Simulation summary

When the breaking of the Si-O bond in a cluster model of SiO2, Si(OSiH3)2(OH)-OSiH3, on reaction with HF2⁻ in the aqueous phase (3 additional explicit H₂O, etchant at 1 mol L⁻¹, associative reaction path) is calculated with ωB97M-V/SMD//B3LYP-D4 (remark: this method missed its lab check), the ΔG_PC relative to isolated reactants (T = 25 °C) is 22.6 kJ mol⁻¹.
We ran r²SCAN-D4/SMD//B3LYP-D4 on the aqueous cleavage of the Si-H bond of Si(BH3⁻)(SiH3)(OH)-H (a cluster model of silicon with boron) by OH⁻ (3 additional explicit H₂O, etchant at 1 mol L⁻¹, associative reaction path) (remark: this method missed its lab check; continuum solvation is poor at so high a charge) and found that its ΔG_PC relative to isolated reactants (T = 25 °C) is -65.2 kJ mol⁻¹.
We ran PBE0-D3(BJ)/SMD//B3LYP-D4 on aqueous-phase Si–O bond scission by H2O, assisted by H3PO4, in the SiF3–OB(OH)2 cluster model of borosilicate glass (3 additional explicit H₂O, etchant at 1 mol L⁻¹, associative reaction path) (remark: this method missed its lab check) and found that its ΔG_PC relative to isolated reactants (T = 25 °C) is -1.9 kJ mol⁻¹.
We ran r²SCAN-D4/SMD//B3LYP-D4 on the aqueous-phase scission of the Si-C linkage by HF in the SiF3-CH3 cluster representing a low-κ SiCOH dielectric (6 additional explicit H₂O, etchant at 1 mol L⁻¹, associative reaction path) (remark: this method missed its lab check) and found that its ΔG_PC relative to isolated reactants (T = 25 °C) is -87.7 kJ mol⁻¹.
When the wet-etch step in which H3PO4 in water breaks the Si-O bond of the SiO2 cluster model Si(OH)2F-OSi(OH)3 (3 additional explicit H₂O, etchant at 1 mol L⁻¹, associative reaction path) is calculated with ωB97M-V/C-PCM//B3LYP-D4 (remark: this method missed its lab check), the ΔG_PC relative to isolated reactants (T = 25 °C) is 41.7 kJ mol⁻¹.
When H2PO4⁻-promoted Si–O bond hydrolysis of the SiO2 cluster model Si(OSiH3)F2-OSiH3 in water (3 additional explicit H₂O, etchant at 1 mol L⁻¹, associative reaction path) is calculated with LC-ωPBE-D3(BJ)/SMD//B3LYP-D4 (remark: this method missed its lab check), the ΔG_PC relative to isolated reactants (T = 25 °C) is 23.1 kJ mol⁻¹.
When the cleavage of the Si–Si bond in the Si cluster model Si(OH)3-SiH2OH by aqueous OH⁻ (3 additional explicit H₂O, etchant at 1 mol L⁻¹, associative reaction path) is calculated with DLPNO-CCSD(T)/CBS//B3LYP-D4 plus ωB97M-V/SMD solvation (remark: this method missed its lab check), the ΔG_PC relative to isolated reactants (T = 25 °C) is -154.7 kJ mol⁻¹.
When H3PO4-mediated Si–N bond scission by water at the Si(NH2)2-NH unit of the Si(NH2)2NH(SiH2NH) ring (silicon nitride cluster model, aqueous phase) (3 additional explicit H₂O, etchant at 1 mol L⁻¹, associative reaction path) is calculated with PBE0-D3(BJ)/SMD//B3LYP-D4 (remark: this method missed its lab check), the ΔG_PC relative to isolated reactants (T = 25 °C) is -153.2 kJ mol⁻¹.
We ran ωB97M-V/C-PCM//B3LYP-D4 on the Si(NH2)2(OH)-NHSiH3 + NH4⁺/HF2⁻ reaction in water (Si–N cleavage, silicon nitride cluster model) (3 extra explicit H2O, [preassociated etchant] = 1 M, associative mechanism) (remark: this method missed its lab check) and found that its ΔG_PC relative to isolated reactants (T = 25 °C) is -48.9 kJ mol⁻¹.
We ran ωB97M-V/C-PCM//B3LYP-D4 on aqueous-phase Si–N bond cleavage by H2O in the silicon nitride model cluster Si(OH)3-NH2 (microsolvated by 6 additional waters, in pure water, associative channel) (remark: this method missed its lab check) and found that its ΔG_PC relative to isolated reactants (T = 25 °C) is -33.9 kJ mol⁻¹.
We ran ωB97M-V/C-PCM//B3LYP-D4 on the aqueous cleavage of the Zn-O bond of Zn(OH)(H2O)2-OZn(OH)(H2O)2 (a cluster model of an oxide of In, Ga, Zn or Sn, such as IGZO or ITO) by oxalic acid (3 added explicit waters, c(etchant) = 1 mol/L, via initial addition of the new group to the metal) (remark: this method missed its lab check; includes the metal's uptake of water; the metal may hold too few waters; forms with a further bridge, which can be much lower, were left out) and found that its ΔG_PC relative to isolated reactants (T = 25 °C) is -88.0 kJ mol⁻¹.
When aqueous-phase Si–C bond cleavage by H2O in a SiF3-CH3 cluster model of low-k organosilicate glass (microsolvated by 4 additional waters, in pure water, associative channel) is calculated with LC-ωPBE-D3(BJ)/SMD//B3LYP-D4 (remark: this method missed its lab check), the ΔG_PC relative to isolated reactants (T = 25 °C) is -56.2 kJ mol⁻¹.